First-principles data

[PET-OMAD-S (machine-learned potential)] monoclinic Mg4TaVAs6 (Cm, #8) (remark: without LO-TO splitting): maximum zone-center phonon frequency (no LO-TO splitting) = 351 cm-1
[HSE06 hybrid DFT] cubic PdZn3N (Pm-3m, #221) (remark: without LO-TO splitting): maximum zone-center phonon frequency (no LO-TO splitting) = 464 cm-1
[PET-OMAD-S (machine-learned potential)] LaLuP2 (R-3m): lowest zone-center optical phonon frequency (negative if imaginary) = 90.25 cm-1
[r2SCAN meta-GGA] rhombohedral AgNa2BiBr6 (R3, #146): atomic volume = 30.7 A^3/atom
[AM05] rhombohedral MnHgSe2 (R-3m, #166): net magnetization = 0.65 μB/atom
[DFT (PBEsol)] monoclinic Fr2CsI3Cl6 (C2/m, #12): total (electronic + ionic) dielectric constant = 8.5
[DFT (PBEsol)] monoclinic IrRhPt10 (C2/m, #12) (remark: without LO-TO splitting): maximum zone-center phonon frequency (no LO-TO splitting) = 211 cm-1
[r2SCAN meta-GGA] hexagonal V4InSnC2 (P-6m2, #187): theoretical density = 7.205 g/cm³, average nearest-neighbor distance = 2.247 Å, unit cell dimension a = 3.048 Å, length of lattice vector c = 13.21 Å, mean bond length between the In site and its 12 nearest neighbours = 2.979 Å
[HSE06 hybrid DFT] monoclinic Cd2ZnHgTe4 (Pm, #6): theoretical E_g = 1.14 eV
[DD-r2SCANH] monoclinic ThSe2Cl2 (C2/m, #12), (001) biaxial strain, ε = +1.5%: theoretical E_g (direct) = 2.770 eV
[CAM-B3LYP] tetragonal CdHgS2 (I-42d, #122): atomic volume = 25.9 A^3/atom
[rVV10] monoclinic Mn2F3I (Cm, #8) (remark: not the ground state): lowest zone-center optical phonon frequency (negative if imaginary) = -43.36 cm-1
[PET-OMat-S (machine-learned potential)] orthorhombic W3ZnCd2Al6 (Fmmm, #69): compression modulus = 132 GPa
[r2SCAN+rVV10] Cu2ZnSiS3Te (Cm) (remark: doubtful): hole effective mass (harmonic mean over directions) = 0.739 m_0
[DFT (PBEsol)] SrMgAl2 (R3m) (remark: doubtful): intraband plasma energy for polarisation parallel to the c axis = 4.224 eV
[HSE06 hybrid DFT] monoclinic Ti10AlGa (C2/m, #12): ΔE_f = -0.16 eV per atom